harmonic transition-state theory on r²SCAN+rVV10//rev-vdW-DF2 run on reaction HI* + Br* → HBr* + I* on Mo(110) (remark: the same calculation in rev-vdW-DF2 missed its lab check on barriers) finished: base-10 logarithm of the per-site forward rate constant in s⁻¹ at 200 °C and unit coverages = 10.7, base-10 logarithm of the per-site forward rate constant in s⁻¹ at 300 °C and unit coverages = 11.0, base-10 logarithm of the per-site forward rate constant in s⁻¹ at 400 °C and unit coverages = 11.2, log10 of the site-normalized backward rate constant in s⁻¹ at unit coverages, 300 °C = 11.8
harmonic transition-state theory on optB88-vdW//rev-vdW-DF2 run on the reaction acac* + NH3* → Hacac* + NH2* on Ru(10-11), Hacac: acetylacetone (enol), acac: acetylacetonate (remark: the same calculation in rev-vdW-DF2 missed its lab check on barriers) finished: base-10 logarithm of the per-site forward rate constant in s⁻¹ at 200 °C and unit coverages = 1.0, base-10 logarithm of the per-site forward rate constant in s⁻¹ at 300 °C and unit coverages = 2.9, base-10 logarithm of the per-site forward rate constant in s⁻¹ at 400 °C and unit coverages = 4.3, log10 of the site-normalized backward rate constant in s⁻¹ at unit coverages, 300 °C = 7.2
harmonic transition-state theory on optB88-vdW//rev-vdW-DF2 run on CH3CNHCH2(a) → CH3CNCH2(a) + H(a) on NiSi(111)-Ni/Si (remark: the same calculation in rev-vdW-DF2 missed its lab check on barriers) finished: log₁₀ of the forward rate constant k_f (s⁻¹) at 200 °C = 1.9, log₁₀ of the forward rate constant k_f (s⁻¹) at 300 °C = 3.7, log₁₀ of the forward rate constant k_f (s⁻¹) at 400 °C = 4.9, log10 of the site-normalized backward rate constant in s⁻¹ at unit coverages, 300 °C = -0.2
harmonic transition-state theory on rev-vdW-DF2 run on the reaction CNH* → NH* + C* on Rh(111) precovered with 4.0 C per nm², 1.01 nm² cell (remark: this method missed its lab check on clean surfaces' barriers; the barrier may be too high, as the path starts above the reactants' lowest state; the layer rearranges into a higher form than its reference, and a lower one may exist) finished: log₁₀ of the forward rate constant k_f (s⁻¹) at 200 °C = -8.4, log₁₀ of the forward rate constant k_f (s⁻¹) at 300 °C = -4.9, log₁₀ of the forward rate constant k_f (s⁻¹) at 400 °C = -2.4
harmonic transition-state theory on optB88-vdW//rev-vdW-DF2 run on Ta(CH3CH(CH2)CH3)I4* + H* → TaI4* + CH3CH(CH3)CH3* on the Al-terminated Al3Ta(110) surface (remark: the same calculation in rev-vdW-DF2 missed its lab check on barriers) finished: base-10 logarithm of the per-site forward rate constant in s⁻¹ at 200 °C and unit coverages = 8.1, base-10 logarithm of the per-site forward rate constant in s⁻¹ at 300 °C and unit coverages = 9.0, base-10 logarithm of the per-site forward rate constant in s⁻¹ at 400 °C and unit coverages = 9.6, log10 of the site-normalized backward rate constant in s⁻¹ at unit coverages, 300 °C = -6.2
harmonic transition-state theory on r²SCAN+rVV10//rev-vdW-DF2 run on reaction Ir(C2H4)2(acac)* + H* → Ir(C2H4)2* + Hacac* on Ir(111), Hacac: acetylacetone (enol), acac: acetylacetonate (remark: the same calculation in rev-vdW-DF2 missed its lab check on barriers; only an estimate, as no saddle converged) finished: base-10 logarithm of the per-site forward rate constant in s⁻¹ at 200 °C and unit coverages = 8.8, base-10 logarithm of the per-site forward rate constant in s⁻¹ at 300 °C and unit coverages = 9.7, base-10 logarithm of the per-site forward rate constant in s⁻¹ at 400 °C and unit coverages = 10.4, log10 of the site-normalized backward rate constant in s⁻¹ at unit coverages, 300 °C = 5.0
harmonic transition-state theory on optB88-vdW//rev-vdW-DF2 run on CNH* ⟶ CN* + H* at the Ni-terminated (100) facet of δ-phase Ni2Si (lattice constants b < a < c) (remark: the same calculation in rev-vdW-DF2 missed its lab check on barriers) finished: log₁₀ of the forward rate constant k_f (s⁻¹) at 200 °C = 4.9, log₁₀ of the forward rate constant k_f (s⁻¹) at 300 °C = 6.3, log₁₀ of the forward rate constant k_f (s⁻¹) at 400 °C = 7.4, log10 of the site-normalized backward rate constant in s⁻¹ at unit coverages, 300 °C = 4.1
harmonic transition-state theory on RPBE//rev-vdW-DF2 run on the reaction AlH3I* + TiI3* → TiHI3* + AlH2I* on Al-terminated Al3Ti(110) finished: base-10 logarithm of the per-site forward rate constant in s⁻¹ at 200 °C and unit coverages = 9.8, base-10 logarithm of the per-site forward rate constant in s⁻¹ at 300 °C and unit coverages = 10.3, base-10 logarithm of the per-site forward rate constant in s⁻¹ at 400 °C and unit coverages = 10.6, log10 of the site-normalized backward rate constant in s⁻¹ at unit coverages, 300 °C = 7.4
harmonic transition-state theory on r²SCAN+rVV10//rev-vdW-DF2 run on formation of MoO(NH2)Cl* and H* from MoO(NH3)Cl* on the Mo/N-terminated β-Mo2N(001) slab (remark: the same calculation in rev-vdW-DF2 missed its lab check on barriers) finished: log₁₀ of the forward rate constant k_f (s⁻¹) at 200 °C = 1.8, log₁₀ of the forward rate constant k_f (s⁻¹) at 300 °C = 3.6, log₁₀ of the forward rate constant k_f (s⁻¹) at 400 °C = 4.9, log10 of the site-normalized backward rate constant in s⁻¹ at unit coverages, 300 °C = -1.6
harmonic transition-state theory on RPBE//rev-vdW-DF2 run on CHNH2(ads) → CNH2(ads) + H(ads) on Al-terminated θ-phase CuAl2(001) finished: log₁₀ of the forward rate constant k_f (s⁻¹) at 200 °C = -2.1, log₁₀ of the forward rate constant k_f (s⁻¹) at 300 °C = 0.8, log₁₀ of the forward rate constant k_f (s⁻¹) at 400 °C = 2.8, log10 of the site-normalized backward rate constant in s⁻¹ at unit coverages, 300 °C = 10.1
harmonic transition-state theory on optB88-vdW//rev-vdW-DF2 run on bond cleavage in TaF2* yielding TaF* + F* on ε-TaN(10-11) terminated by N atoms (remark: the same calculation in rev-vdW-DF2 missed its lab check on barriers) finished: log₁₀ of the forward rate constant k_f (s⁻¹) at 200 °C = 6.3, log₁₀ of the forward rate constant k_f (s⁻¹) at 300 °C = 7.5, log₁₀ of the forward rate constant k_f (s⁻¹) at 400 °C = 8.4, log10 of the site-normalized backward rate constant in s⁻¹ at unit coverages, 300 °C = 5.4
harmonic transition-state theory on rev-vdW-DF2 run on H loss from cyclic CH(SiH)CHCHCHCH* to cyclic CH(Si)CHCHCHCH* and adsorbed H on Si-terminated NbSi2(10-12) (remark: this method missed its lab check on barriers) finished: log₁₀ of the forward rate constant k_f (s⁻¹) at 200 °C = 13.0, log₁₀ of the forward rate constant k_f (s⁻¹) at 300 °C = 13.1, log₁₀ of the forward rate constant k_f (s⁻¹) at 400 °C = 13.1, log10 of the site-normalized backward rate constant in s⁻¹ at unit coverages, 300 °C = 9.8
harmonic transition-state theory on r²SCAN+rVV10//rev-vdW-DF2 run on Ni–ligand bond scission on Al/Ni-terminated NiAl(110) (Ni(cyclo[CCHCHCHCH])* → Ni* + cyclo[CCHCHCHCH]*) (remark: the same calculation in rev-vdW-DF2 missed its lab check on barriers; no saddle was found on the path) finished: log₁₀ of the forward rate constant k_f (s⁻¹) at 200 °C = 3.0, log₁₀ of the forward rate constant k_f (s⁻¹) at 300 °C = 5.0, log₁₀ of the forward rate constant k_f (s⁻¹) at 400 °C = 6.4, log10 of the site-normalized backward rate constant in s⁻¹ at unit coverages, 300 °C = 10.8
harmonic transition-state theory on optB88-vdW//rev-vdW-DF2 run on CHNC(CH3)NC* dissociation to CNC(CH3)NC* + H* at the (0001) surface of cobalt (remark: the same calculation in rev-vdW-DF2 missed its lab check on barriers) finished: log₁₀ of the forward rate constant k_f (s⁻¹) at 200 °C = 12.1, log₁₀ of the forward rate constant k_f (s⁻¹) at 300 °C = 12.4, log₁₀ of the forward rate constant k_f (s⁻¹) at 400 °C = 12.7, log10 of the site-normalized backward rate constant in s⁻¹ at unit coverages, 300 °C = 6.2
harmonic transition-state theory on optB88-vdW//rev-vdW-DF2 run on the reaction cyclo[CH(SiCl)CHCHCHCH]* → cyclo[CH(Si)CHCHCHCH]* + Cl* on Si-terminated hexagonal MoSi2(10-11) (remark: the same calculation in rev-vdW-DF2 missed its lab check on barriers) finished: log₁₀ of the forward rate constant k_f (s⁻¹) at 200 °C = 9.1, log₁₀ of the forward rate constant k_f (s⁻¹) at 300 °C = 9.7, log₁₀ of the forward rate constant k_f (s⁻¹) at 400 °C = 10.1, log10 of the site-normalized backward rate constant in s⁻¹ at unit coverages, 300 °C = 6.6
harmonic transition-state theory on optB88-vdW//rev-vdW-DF2 run on the reaction CH3C(O)NCH2* → CH3C(O)NCH* + H* on Cu(111) (remark: the same calculation in rev-vdW-DF2 missed its lab check on barriers) finished: log₁₀ of the forward rate constant k_f (s⁻¹) at 200 °C = 0.3, log₁₀ of the forward rate constant k_f (s⁻¹) at 300 °C = 2.6, log₁₀ of the forward rate constant k_f (s⁻¹) at 400 °C = 4.2, log10 of the site-normalized backward rate constant in s⁻¹ at unit coverages, 300 °C = 8.5, log10 γ at 300 °C, γ = reaction probability per gas-surface collision = -4.9